- 2×1 reconstructed Si0.5Ge0.5(100) surface, each dimer atom bearing one H, with O added at a density of 3.3 per square nanometre, recoil ejection of SiO from the surface, outward-normal kick to the whole SiO group incl. shared ligands, 3 Si-Ge and 1 O-Si bonds to the surface, Si 3.54 Å below the highest atom, 1.22 nm² cell, 0 K, one trajectory, 14.81 eV recoil: r2SCAN molecular dynamics height gain of the SiO after 69.55 fs 3.56 Å, height gain of the SiO after 80.13 fs 4.00 Å, height gain of the SiO after 92.13 fs 4.51 Å, height gain of the SiO after 104.11 fs 5.03 Å, height gain of the SiO after 115.8 fs 5.51 Å, height gain of the SiO after 127.72 fs 6.01 Å